DFT results

r²SCAN+SOC gives a (10-10) slab of Mg3RuPd2Sn3 (space group P-62m) (13.1 Å thick film) a work function of 4.35 eV.
r2SCAN meta-GGA gives a (110) slab of ordered Hf2.5Ti0.5Rh2 (space group P4/mmm) (9.2 Å thick film) a work function of 3.99 eV.
DFT (PBEsol) predicts that a (101) slab of NiAuIn4 (space group P4/mmm) (14.6 Å thick film) has a work function of 4.13 eV.
rMS-RPBEl gives a film, in (001) orientation, of BaSnBi2 (≈9-Å-thick layer with the outermost Bi substituted by As, indices in the ordered crystal's lattice basis) (remark: doubtful: the cells may differ in a second way, such as a distortion that only some of them made, so their differences needn't come from the stated change) a work function of 3.57 eV.
HSE06 hybrid DFT predicts that a (001) slab of W2Mo8Cr (space group C2/m) (13.4 Å thick film) has a work function of 3.76 eV.
mBEEF gives a film, in (10-11) orientation, of VB2 (t ≈ 8 Å, outermost V atoms replaced with Ta) a work function of 4.37 eV.
DFT-LDA predicts that a film, in (100) orientation, of Ta4N5 (t ≈ 14 Å, outermost N atoms replaced with C) has a work function of 3.81 eV.
DFT-LDA predicts that the (110) surface of MgIrAgIn (space group F-43m) (4.6 Å film) has a work function of 4.22 eV.
r2SCAN meta-GGA predicts that a (110) slab of AgZnTe2 (space group I-42d) (4.4 Å thick film) has a work function of 5.75 eV.
HSE06 hybrid DFT predicts that a (110) slab of Sc5Co4Ga (space group P4/mmm) (6.6 Å thick film) has a work function of 4.09 eV.
DFT-LDA gives a (100) slab of Sc2Co2Si (space group Immm) (7.5 Å thick film) a work function of 3.90 eV.
MS1 predicts that a (010) slab of ZrPdIn2 (space group Cmcm) (10.4 Å thick film) has a work function of 3.84 eV.
r2SCAN meta-GGA predicts that a (100) slab of Nb5Fe (space group Cmmm) (6.8 Å thick film) (remark: doubtful) has a work function of 4.58 eV.
HISS predicts that a film, in (10-10) orientation, of CrGe (thickness t ≈ 12 Å) has a work function of 4.48 eV.
r2SCAN meta-GGA gives a (110) slab of AgAuSn (space group F-43m) (9.0 Å thick film) a work function of 4.50 eV.
HSEsol gives a (010) slab of Sc2Pd2Ge3 (space group Cmcm) (8.8 Å thick film) a work function of 4.62 eV.
DFT (PBEsol) predicts that the (11-20) surface of PdNiF2 (space group R-3m) (8.6 Å film) has a work function of 4.54 eV.
r²SCAN+rVV10 gives the (100) surface of VHfTaC3 (space group I4mm) (4.7 Å film) a work function of 4.04 eV.
EV93 predicts that a film, in (100) orientation, of TaNb2W2Mo (~10 Å thick, indexed on the ordered crystal's axes) has a work function of 3.36 eV.
HSE06 hybrid DFT gives the (100) surface of Hf8Sn (space group I4/mmm) (9.5 Å film) a work function of 3.54 eV.
r2SCAN meta-GGA gives a (010) slab of YTaN2 (space group Pnma) (6.4 Å thick film) a work function of 3.35 eV.
DFT (PBEsol) predicts that the (101) surface of WCo3Al2 (space group P4/mmm) (10.5 Å film) has a work function of 4.40 eV.
HSE06 hybrid DFT predicts that a (110) slab of MoPAs (space group C2/m) (11.8 Å thick film) has a work function of 4.81 eV.
r2SCAN meta-GGA predicts that a (001) slab of Ti2Mo6Al (space group C2/m) (9.6 Å thick film) has a work function of 3.59 eV.
r²SCAN-L gives a (10-10) slab of BaPt2CuGa4 (space group R-3m) (4.9 Å thick film) a work function of 3.77 eV.
DFT (PBEsol) gives a (111) slab of Ni2As (space group Fm-3m) (6.2 Å thick film) a work function of 4.53 eV.
r²SCAN+SOC predicts that a (10-11) slab of Pt2PdSi4 (space group R-3m) (9.9 Å thick film) has a work function of 4.94 eV.
HSE06 hybrid DFT predicts that a (100) slab of Fe3Al (space group I4/mmm) (6.0 Å thick film) (remark: doubtful: the run may have ended in a false, metastable or unconverged electronic or spin state) has a work function of 4.52 eV.
DFT (PBEsol) predicts that a (010) slab of ordered PbS0.2Se0.4Te0.4 (space group C2/m) (6.6 Å thick film) has a work function of 4.34 eV.
DFT (PBEsol) predicts that a (100) film of SnAs (about 8 Å thick, with Pb for the outermost Sn) has a work function of 4.19 eV.
r2SCAN meta-GGA predicts that a film, in (100) orientation, of CaMg2Cu4 (~13 Å thick, indexed on the ordered crystal's axes) has a work function of 3.99 eV.
MGGAC predicts that a (110) slab of FeGaAl (space group I4mm) (10.7 Å thick film) has a work function of 4.47 eV.